[rev-vdW-DF2] cyclo[C(CHC)CHCHCHCH](ads) + O(ads) → cyclo[C(CC)CHCHCHCH](ads) + OH(ads) on Mo(110) (remark: not checked against measurements): reaction energy (each species adsorbed separately) = 0.92 eV
[DD-PBE0 on HSE06 geometries] 4H-silicon carbide (space group P63mc), complex of O replacing C and a vacancy on the Si sublattice, 4H polytype, charge 0, spin 1, on the hexagonal site of C and the quasi-cubic site of Si, about Cs symmetry, nucleus: C with 4 Si at 1.88 to 1.90 Å, 2.95 Å from the atom with the most spin, mean of 2 alike: isotropic ¹³C hyperfine coupling a = 6.95 MHz, axial ¹³C hyperfine coupling b (A∥ = a + 2b) = 1.83 MHz, net spin on the atom (in its Voronoi cell) = 0.033 electrons
[harmonic transition-state theory on optB88-vdW//rev-vdW-DF2] NH2* → NH* + H* step on an Ir(111) surface pre-dosed with 7.8 NH per nm², cell cross-section 1.03 nm^2 (remark: the same calculation in rev-vdW-DF2 missed its lab check on clean surfaces' barriers; the barrier may be far too high, as the path may not begin at the reactant's lowest pose; the layer rearranges into a higher form than its reference, and a lower one may exist; the barrier may be too low, as DFT didn't follow the whole path): log10 of the forward rate constant in s⁻¹ (200 °C) = -5.0, log10 of the forward rate constant in s⁻¹ (300 °C) = -1.9, log10 of the forward rate constant in s⁻¹ (400 °C) = 0.2, log10 of the backward rate constant in s⁻¹ (300 °C, per site at unit coverages) = 2.4
[HSE06 (relaxed in HSE06)] interstitial oxygen in amorphous indium gallium oxide (In:Ga = 1:5), site whose q = 0 optimized structure is a peroxide, cation distances 1.89 Å (Ga) and 2.19 Å (In) for one O, 1.92 and 1.99 Å (both Ga) for the other (remark: a learned potential made the glass; not checked against measurements, and a related check on crystals missed; one site in one model; a lower form of another sort isn't counted): transition level below conduction band (0/-1) = 1.03 eV, transition level below conduction band (-1/-2) = 1.96 eV, transition level above valence band (0/-1) = 2.13 eV, transition level above valence band (-1/-2) = 1.21 eV
[detailed balance with unit sticking on rev-vdW-DF2] CH3NCH2* on the Ni-terminated δ-Ni2Si(100) surface (axes b < a < c) (remark: this method missed its lab check on binding energies): log10 of the desorption rate constant in s⁻¹ (200 °C) = 1.5, log10 of the desorption rate constant in s⁻¹ (300 °C) = 4.1, log10 of the desorption rate constant in s⁻¹ (400 °C) = 5.8
[DFT (r2SCAN)] amorphous InGaZnO4 generated with a cooling rate of 3 K/ps, In atom (bonded to 5 O; 3.87 Å from the defect) at interstitial H (charge +1; as a hydroxyl; nearest metals Zn at 2.3 Å, In at 2.7 Å, In at 2.7 Å, In at 2.8 Å and Zn at 3.0 Å) (remark: not checked against measurements; a learned potential made the glass; without the cell's charged background, about 0.2 eV higher per unit of positive charge; with the core hole its sign may differ): initial-state In 1s binding-energy shift (relative to its element's mean in the defect-free film) = 0.27 eV, initial-state In 1s binding-energy shift (relative to the same atom without the defect) = -0.01 eV
[r2SCAN+rVV10] amorphous TiO2 with 4.1 OH/nm², reaction [C2H5O]* + Ru(EtCp)2 → EtCp* + [C2H5O]Ru(EtCp) (Ru(EtCp)2 = bis(ethylcyclopentadienyl)ruthenium) at a full inhibitor layer of ethanol (bound by EtOH + OH* → C2H5O* + H2O; 4.1 per nm²), less one molecule per cell,, simulation cell cross-section 1.46 nm² (remark: not checked against measurements; from a constrained structure, not a true saddle; one patch of a glass that a learned potential made; the constraint may raise the top; the products lie above the transition state): transition-state energy (relative to the separated reactants) = 1.84 eV
[r2SCAN+rVV10] amorphous Ta2O5 with 4.7 OH/nm², reaction O-H* + Ru(EtCp)2 → O-Ru(EtCp)* + EtCpH (Ru(EtCp)2 = bis(ethylcyclopentadienyl)ruthenium) at a full inhibitor layer of bis(dimethylamino)dimethylsilane (bound by SiMe2(NMe2)2 + H* → SiC4H12N* + C2H7N; 3.1 per nm²), simulation cell cross-section 1.27 nm² (remark: not checked against measurements; from a constrained structure, not a true saddle; one patch of a glass that a learned potential made; the slab has a lower form): transition-state energy (relative to the separated reactants) = 5.66 eV, activation barrier (from the adsorbed state) = 6.30 eV, shift of the transition-state energy by the inhibitor (inhibited less uninhibited surface, each at its best site) = 5.53 eV
[PBEsol on r2SCAN+rVV10 geometries] T-phase (P42/nmc) Hf0.5Zr0.5O2 (100) film with 8 layers of metal ions and vacuum on both sides, 1 O replaced (2 F for each) per 37 Å² surface cell per side, layer-by-layer Hf/Zr ordering, indices of the 3.6 × 3.6 × 5.2 Å bulk cell (remark: not checked against measurements): energy of the crystal that it was cut from relative to the bulk monoclinic (P21/c) phase = 106.7 meV per cation
[transition-state theory on rev-vdW-DF2//r2SCAN+rVV10] α-cristobalite SiO2(101) slab terminated by 4.9 single Si–OH groups per nm² of surface, etch step (*O)3SiBr + HF(g) → (*O)2SiBrF + *OH (HF breaking the Si-O back bond), supercell cross-section 1.63 nm² (remark: r2SCAN+rVV10 missed its lab check on barriers): log10 of the rate of crossing the barrier in s⁻¹ (from the gas at 1 Torr, per free site, 25 °C) = -13.2, log10 of the rate of crossing the barrier in s⁻¹ (from the gas at 1 Torr, per free site, 250 °C) = -6.6, log10 of the rate of crossing the barrier in s⁻¹ (from the gas at 1 Torr, per free site, 600 °C) = -3.0, log10 of the rate constant of crossing the barrier in s⁻¹ (from the adsorbed state, 25 °C) = -12.0, log10 of the rate constant of crossing the barrier in s⁻¹ (from the adsorbed state, 250 °C) = -1.6, log10 of the rate constant of crossing the barrier in s⁻¹ (from the adsorbed state, 600 °C) = 3.9
[HSE06 (relaxed in HSE06)] interstitial F in amorphous In-Ga-Zn oxide (In:Ga:Zn = 2:1:2), mean over sites, Fermi level at the conduction band minimum, against ½F2 (remark: a learned potential made the glass; not checked against measurements): formation energy (charge -1) = -2.89 eV
[r2SCAN+rVV10] t-phase Hf0.5Zr0.5O2 (space group P42/nmc) with 6.25 cation% La and 6.25 cation% P, relaxed lattice parameters and positions (zero stress), one Hf14Zr14La2P2O64 SQS, no configurational averaging (remark: the tetragonal cell is distorted, and is tetragonal only on average; the cell is held, and may deform if free): mean Born effective charge of La = 4.27 e, mean Born effective charge of Hf = 5.27 e, mean Born effective charge of Zr = 5.34 e, mean Born effective charge of P = 4.07 e, mean Born effective charge of O = -2.58 e
[LAK on r2SCAN geometries] amorphous oxide with a metal composition of In:Ga:Zn = 3:1:1, In atom (bonded to 6 O; 3.64 Å from the defect) at an O vacancy holding one H (charge +1; as H on metal; the missing O was bonded to 3 In and 1 Ga; nearest metals Ga at 1.7 Å, In at 2.3 Å, In at 2.6 Å, In at 2.7 Å and In at 3.3 Å) (remark: such values missed their lab check, which had only other elements; a learned potential made the glass): quadrupole coupling C_Q of ¹¹⁵In = -178 MHz
[hybrid DFT (HSE06)] wurtzite GaN (space group P63mc), Cr on Ga's site, charge +1, spin 1, about C3v symmetry, nucleus: Cr with 4 N at 1.87 to 1.88 Å, part of the defect and with the most spin (remark: not checked against measurements): quadrupole coupling eQVzz/h of ⁵³Cr = -0.81 MHz, field-gradient asymmetry η = 0.00
[RPBE ΔSCF on r2SCAN+rVV10 geometries] clean RuAl(110), C atom (bonded to 3 H, and to Al and 2 Ru of the surface) of intact adsorbed CH3, surface coverage 1.00 nm⁻² (remark: not checked against measurements): core-level C 1s binding-energy shift (relative to C bonded to 4 H in gaseous CH4, after adding the adsorbate-free surface's work function) = -2.12 eV
[scalar-relativistic ωB97M-V] isolated neutral Kr–In atom pair, collision: head-on, energy: CM frame, electronic state: lowest found (remark: not checked against measurements): distance of closest approach (at 1000 eV) = 0.676 Å, distance of closest approach (at 3000 eV) = 0.476 Å
[rev-vdW-DF2] clean Cu(100), ordered monolayer of the carboxylic acid C19H38O2 (R-COOH → RCOO* + ½ H2, R = octadecyl), 2-molecule cell, 4.51 molecules/nm²: number of gauche bonds in the tails = 0 per cell, mean number of bonds to the surface = 2.5 per molecule, mean bond length from the molecule's O to the surface's Cu = 2.03 Å
[DFT (r2SCAN)] Sb-doped ZnO (P63mc, 2.08% of Zn sites substituted, 8.8×10²⁰ cm⁻³), regular array of uncharged dopant atoms, r2SCAN-optimized cell of the undoped host, site point group 3m, spin-orbit effects omitted (remark: the same calculation in HSE06 missed its lab check; another form is close in energy, and other methods may prefer it): Fermi level above the valence band edge = 2.325 eV, rise of the absorption edge = 1.208 eV, optical effective mass of the electrons = 0.481 m_e, unscreened plasma energy = 1.59 eV
[HSE06 on r2SCAN geometries] amorphous oxide with a metal composition of In:Ga:Zn = 2:1:1, O atom (bonded to 3 In and 1 Zn; 2.50 Å from the defect) at interstitial H (charge -1; as H on metal; nearest metals In at 1.8 Å, Zn at 2.0 Å, In at 2.8 Å, In at 2.9 Å and Ga at 2.9 Å) (remark: such values missed their lab check; a learned potential made the glass; usually not the lowest form at this charge): quadrupole coupling C_Q of ¹⁷O = -2.74 MHz
[ωB97M-V//ωB97X-D3(BJ)] gas-phase dissociative electron attachment e⁻ + GeMe2(NH2)2 → GeMe(NH2)2 + CH3⁻ (remark: not checked against measurements): thermochemical threshold energy at 0 K = 3.28 eV
[r2SCAN ΔSCF] amorphous In-Ga oxide (In:Ga = 3:1), O atom (neighbours In at 2.04 Å (which has 5 O), In at 2.13 Å (6 O), In at 2.14 Å (6 O), Ga at 2.34 Å (4 O); 2.54 Å from the defect) at an O vacancy holding two H (charge 0; as two H on metals; the missing O was bonded to 1 In and 2 Ga; nearest metals Ga at 1.9 Å, Ga at 2.0 Å, In at 2.3 Å, In at 3.2 Å and Ga at 3.2 Å) (remark: not checked against measurements; a learned potential made the glass): core-level O 1s binding-energy shift (relative to its element's mean in the defect-free film) = -0.12 eV
[r2SCAN+rVV10] T-phase (P42/nmc) ZrO2 (001) film with 6 layers of metal ions and vacuum on both sides, indices based on a 3.6 × 3.6 × 5.2 Å unit cell, -3% in-plane biaxial strain, no adsorbates (remark: not checked against measurements): in-plane stress along the cell's 4.93 Å edge (of the equally strained bulk crystal, positive if tensile) = -19.19 GPa, in-plane stress perpendicular to the cell's 4.93 Å edge (of the equally strained bulk crystal, positive if tensile) = -19.19 GPa, in-plane shear stress magnitude along the cell's 4.93 Å edge (of the equally strained bulk crystal) = 0.05 GPa, surface stress along the cell's 4.93 Å edge (positive if tensile) = 3.70 N/m, surface stress perpendicular to the cell's 4.93 Å edge (positive if tensile) = 3.71 N/m, magnitude of the shear surface stress along the cell's 4.93 Å edge = 5.64 N/m
[PBEsol on r2SCAN geometries] clean W(110), one impact of a neutral 25 eV F atom, incident along the normal, on a line that passes 0.87 Å from W at the top and 0.84 Å from W 2.1 Å below the top, slab at 0 K, at the moment of the greatest force on the projectile (remark: not checked against measurements; one trajectory, not a mean): potential energy (relative to the slab at rest and the projectile far away) = 11.99 eV
[r2SCAN+rVV10+SOC] P_S defect in a free-standing 1T-HfS2 monolayer (remark: one charge is never the lowest in HSE06 (negative U); such values missed their lab check): transition level above valence band (+1/0) = 0.23 eV, transition level below conduction band (+1/0) = 1.34 eV, transition level relative to the vacuum level (+1/0) = -6.41 eV, transition level above valence band (0/-1) = 0.40 eV, transition level below conduction band (0/-1) = 1.16 eV, transition level relative to the vacuum level (0/-1) = -6.24 eV
[DFT (r2SCAN)] cubic Ni3Si (trinickel silicide) (space group Pm-3m), one C atom captured by the Si monovacancy, C coordination: 4 Ni, incl. E_f(V_Si) vs. elemental Si, C source: CH4, H2 released (remark: not checked against measurements): solution energy (without zero-point energy) = 5.74 eV, solution energy (with zero-point energy) = 5.16 eV
[scalar-relativistic r2SCAN] isolated neutral Br–Zr atom pair, spin-polarized (unrestricted), lowest state found (remark: spin-contaminated, so the true ground state's may differ): net number of unpaired spins (1.5 Å apart) = 1, net number of unpaired spins (1.6 Å apart) = 1, net number of unpaired spins (1.8 Å apart) = 1, net number of unpaired spins (2 Å apart) = 1, net number of unpaired spins (2.2 Å apart) = 1
[DFT-PBEsol] orthorhombic SnNi3 (space group Pmmn), with b the longer of the a and b axes (remark: not checked against measurements): ballistic conductance per area (across the (001) plane) = 0.757 ×10¹⁵ S/m², ballistic conductance per area (across the (100) plane) = 0.780 ×10¹⁵ S/m², ballistic conductance per area (across the (010) plane) = 0.681 ×10¹⁵ S/m², ballistic conductance per area (across the (110) plane) = 0.767 ×10¹⁵ S/m², ballistic conductance per area (across the (101) plane) = 0.818 ×10¹⁵ S/m², ballistic conductance per area (across the (011) plane) = 0.703 ×10¹⁵ S/m²
[RPBE ΔSCF on r2SCAN+rVV10 geometries] gaseous isopropoxodimethylaluminium dimer ([AlMe2(OiPr)]2), C atom (bonded to 3 H and Al; one of 4 alike), isolated molecule (remark: its lab check passed, but lacked some of these elements): core-level C 1s binding energy (from the vacuum level, calibrated to one measured line) = 288.90 eV, core-level C 1s binding-energy shift (relative to C bonded to 4 H in gaseous CH4) = -1.94 eV
[ωB97M-V/C-PCM//B3LYP-D4] aqueous-phase F⁻ attack that cleaves the Si–N bond of the SiN_x model cluster Si(NHSiH3)2(NH2)-NH2, 3 additional explicit water molecules, 1 M etchant, associative mechanism (remark: this method missed its lab check; the change with temperature is unreliable; ωB97M-V's Si-N barriers are far below those from measured etch rates): log10 of the Eyring rate per bond in s⁻¹ (80 °C, 1 mol/L of etchant) = 2.6
[HSE06-D3(BJ)//r2SCAN+rVV10] β-Si3N4(0001) with 6.0 NH2 and 6.0 NH per nm², reaction N-SiH3* + N → N-SiH2* + NH (hydrogen abstraction by a radical; following N-H* + SiH3(NiPr2) → N-SiH3* + HNiPr2; the grafted Si is bonded to one NH of the surface), 1.50 nm² cell (remark: not checked against measurements): activation barrier (from the adsorbed state) = 0.41 eV, transition-state energy (relative to the separated reactants) = 0.33 eV, reverse barrier (from the adsorbed products) = 0.34 eV, overall barrier (largest rise from any state to a later one, desorption included) = 0.41 eV
[BEEF-vdW on rescaled rev-vdW-DF2 geometries] Zn in place of one Si atom in the top plane of the Si-terminated tetragonal MoSi2(112) surface (remark: the same calculation in rev-vdW-DF2 missed its lab check on pure metals): substitution energy (Zn taken from solid Zn, Si returned to solid Si) = 0.02 eV, segregation energy (from the like site 4.4 Å deep, negative if this site is favored) = -1.26 eV
[HSE06-D3(BJ)//r2SCAN+rVV10 with a ωB97M-V cluster correction] Cl/Si(001)-(2×1), Cl-covered everywhere but the reaction site, reaction SiH3CH3(g) → SiH2CH3* + H* (dissociative adsorption) at the two atoms of one dimer (bare Si and bare Si), periodic surface cell, 2.36 nm² (remark: not checked against measurements): adsorption energy before reaction (negative if bound) = -0.85 eV, reaction energy (from the separated reactants to the product) = -2.55 eV